{"compound": "Sc5Si3–Si(110) interface", "method": "DFT (r2SCAN)", "interface energy [J/m²]": 0.718}
{"compound": "Rh–AlP(001) interface", "method": "DFT (r2SCAN)", "interface energy [J/m²]": -0.866}
{"compound": "Au on Si(001)", "method": "DFT (r2SCAN)", "interface energy [J/m²]": 0.428}
{"compound": "Ag–GaSb(100) interface", "method": "DFT (r2SCAN)", "interface energy [J/m²]": 0.653}
{"compound": "GdSi–GaP(110) interface", "method": "DFT (r2SCAN)", "interface energy [J/m²]": -0.541}
{"compound": "HfN–Si(110) interface", "method": "DFT (r2SCAN)", "interface energy [J/m²]": 1.31}
{"compound": "Sc3Si5–InAs(110) interface", "method": "DFT (r2SCAN)", "interface energy [J/m²]": -0.0655}
{"compound": "α-FeSi2–CdSe(10-10) interface", "method": "DFT (r2SCAN)", "interface energy [J/m²]": 1.66}
{"compound": "C49-TiSi2–InAs(100) interface", "method": "DFT (r2SCAN)", "interface energy [J/m²]": 0.372}
{"compound": "Al on Ge(110)", "method": "DFT (r2SCAN)", "interface energy [J/m²]": 0.852}
{"compound": "WC–InAlAs2(110) interface", "method": "DFT (r2SCAN)", "interface energy [J/m²]": 2.59}
{"compound": "Rh–AlAs(001) interface", "method": "DFT (r2SCAN)", "interface energy [J/m²]": -0.111}
{"compound": "Nb on InAs(001)", "method": "DFT (r2SCAN)", "interface energy [J/m²]": -0.0672}
{"compound": "Cu–Ge(100) interface", "method": "DFT (r2SCAN)", "interface energy [J/m²]": 1.17}
{"compound": "TiSi2 on CdSe(10-10)", "method": "DFT (r2SCAN)", "interface energy [J/m²]": 0.836}
{"compound": "Ho–InGaAs2(001) interface", "method": "DFT (r2SCAN)", "interface energy [J/m²]": -3.35}